Calculations on one Ar atom in LaAlO3 with an amorphous structure (at one cell's bottleneck, in a ring of 5 Al and 5 O atoms, centred 1.63 Å from the nearest atom of the undisturbed glass, closest contact Ar to O 2.51 Å) with PBE0-D3(BJ) on r²SCAN+rVV10 geometries (remark: not checked against measurements; a learned potential made the glass; bonds of the glass change; one of the path's saddles is unconfirmed, so the barrier may be too low) yield an overall permeation barrier along the optimal minimum-energy path (MEP) through the glass, referenced to the isolated gas species of 3.37 eV and a migration barrier from the lowest-energy site to the highest saddle point on the most favorable path through the glass of 2.85 eV.

With r²SCAN on r²SCAN+rVV10 geometries, we obtain for one H2O molecule in GeO2 with an amorphous structure (at the migration bottleneck of one glass model, centred 2.01 Å from the nearest atom before gas insertion, tightest contact 1.93 Å from guest H to host O) (remark: not checked against measurements; a learned potential made the glass; one of the path's saddles is unconfirmed, so the barrier may be too low; a lower path may be missing) an overall permeation barrier along the optimal minimum-energy path (MEP) through the glass, referenced to the isolated gas species of 0.02 eV and a migration barrier from the lowest-energy site to the highest saddle point on the most favorable path through the glass of 1.18 eV.

With r²SCAN on r²SCAN+rVV10 geometries, we obtain for one Xe atom in hydrogenated amorphous silicon carbide (SiC:H) with 42% H (modelled as Si40C44H60) (at one cell's bottleneck, in a ring of 9 Si and 9 C atoms, centred 1.31 Å from the nearest atom of the undisturbed glass, closest contact Xe to H 2.27 Å) (remark: not checked against measurements; the glass is a bond-switching model) an overall permeation barrier along the optimal minimum-energy path (MEP) through the glass, referenced to the isolated gas species of 4.07 eV and a migration barrier from the lowest-energy site to the highest saddle point on the most favorable path through the glass of 4.07 eV.

With r²SCAN on r²SCAN+rVV10 geometries, we obtain for one triplet O2 molecule in La2Si2O7 with an amorphous structure (at one cell's bottleneck, in a ring of 3 La, 2 Si and 5 O atoms, centred 1.63 Å from the nearest atom of the undisturbed glass, closest contact O to O 2.34 Å) (remark: not checked against measurements; a learned potential made the glass; bonds of the glass change; the search can miss sites where the gas takes an electron or reacts; one of the path's saddles is unconfirmed, so the barrier may be too low; a lower path may be missing) an overall permeation barrier along the optimal minimum-energy path (MEP) through the glass, referenced to the isolated gas species of 2.33 eV and a migration barrier from the lowest-energy site to the highest saddle point on the most favorable path through the glass of 1.72 eV.

Calculations on one CO molecule in non-crystalline SiOCN with 11 atom % H (represented by Si40O40N18C10H14) (at one cell's bottleneck, in a ring of 8 Si, 2 C, 1 N and 5 O atoms, centred 1.94 Å from the nearest atom of the undisturbed glass, closest contact C to H 2.32 Å) with r²SCAN+rVV10 (remark: not checked against measurements; the glass is a bond-switching model; for the intact gas, which may also react with the glass) yield an overall permeation barrier along the optimal minimum-energy path (MEP) through the glass, referenced to the isolated gas species of 0.97 eV, a migration barrier from the lowest-energy site to the highest saddle point on the most favorable path through the glass of 1.35 eV and a ΔZPE (permeation barrier) of 0.05 eV.

Calculations on one Ne atom in MgSiO3 with an amorphous structure (at one cell's bottleneck, in a ring of 1 Mg, 4 Si and 5 O atoms, centred 1.77 Å from the nearest atom of the undisturbed glass, closest contact Ne to O 2.28 Å) with rev-vdW-DF2 on r²SCAN+rVV10 geometries (remark: not checked against measurements; a learned potential made the glass) yield an overall permeation barrier along the optimal minimum-energy path (MEP) through the glass, referenced to the isolated gas species of 1.90 eV and a migration barrier from the lowest-energy site to the highest saddle point on the most favorable path through the glass of 1.83 eV.

Calculations on one HCl molecule in amorphous TiSi2O6 with r²SCAN on r²SCAN+rVV10 geometries (remark: not checked against measurements; a learned potential made the glass; for the intact gas, which may also react with the glass; in some cells counted from a lower form of the glass) yield an activation energy for permeation, from the gas phase to the top of the easiest path through the glass (median of 5 cells) of 1.70 eV and a median Ea for diffusion (highest transition state on the easiest route through the glass vs. the most stable site, n = 5 cells) of 1.86 eV.

With PBE0-D3(BJ) on r²SCAN+rVV10 geometries, we obtain for one triplet O2 molecule in amorphous SiOₓ with x = 1.75 (modelled as Si40O70) (remark: not checked against measurements; the glass is a bond-switching model; the search can miss sites where the gas takes an electron or reacts) an activation energy for permeation, from the gas phase to the top of the easiest path through the glass (median of 5 cells) of 0.91 eV and a median Ea for diffusion (highest transition state on the easiest route through the glass vs. the most stable site, n = 5 cells) of 1.15 eV.

Calculations on one Ar atom in Zr2Al2O7 with an amorphous structure (at one cell's bottleneck, in a ring of 1 Al, 4 Zr and 5 O atoms, centred 1.73 Å from the nearest atom of the undisturbed glass, closest contact Ar to O 2.38 Å) with PBE0-D3(BJ) on r²SCAN+rVV10 geometries (remark: not checked against measurements; a learned potential made the glass; bonds of the glass change; a lower path may be missing) yield an overall permeation barrier along the optimal minimum-energy path (MEP) through the glass, referenced to the isolated gas species of 5.20 eV and a migration barrier from the lowest-energy site to the highest saddle point on the most favorable path through the glass of 3.88 eV.

With r²SCAN on r²SCAN+rVV10 geometries, we obtain for one Ar atom in Y2Si2O7 with an amorphous structure (at one cell's bottleneck, in a ring of 2 Y, 3 Si and 5 O atoms, centred 1.6 Å from the nearest atom of the undisturbed glass, closest contact Ar to O 2.55 Å) (remark: not checked against measurements; a learned potential made the glass; bonds of the glass change; a lower path may be missing) an overall permeation barrier along the optimal minimum-energy path (MEP) through the glass, referenced to the isolated gas species of 3.37 eV and a migration barrier from the lowest-energy site to the highest saddle point on the most favorable path through the glass of 2.62 eV.

With PBE0-D3(BJ) on r²SCAN+rVV10 geometries, we obtain for one He atom in amorphous In2O3 (at one cell's bottleneck, in a ring of 3 In and 3 O atoms, centred 1.84 Å from the nearest atom of the undisturbed glass, closest contact He to O 1.99 Å) (remark: not checked against measurements; a learned potential made the glass; bonds of the glass change) an overall permeation barrier along the optimal minimum-energy path (MEP) through the glass, referenced to the isolated gas species of 1.95 eV and a migration barrier from the lowest-energy site to the highest saddle point on the most favorable path through the glass of 1.50 eV.

Calculations on one He atom in amorphous As2Se3 (at one cell's bottleneck, centred 2.32 Å from the nearest atom of the undisturbed glass, closest contact He to As 2.68 Å) with rev-vdW-DF2 on r²SCAN+rVV10 geometries (remark: not checked against measurements; a learned potential made the glass) yield an overall permeation barrier along the optimal minimum-energy path (MEP) through the glass, referenced to the isolated gas species of 0.43 eV and a migration barrier from the lowest-energy site to the highest saddle point on the most favorable path through the glass of 0.45 eV.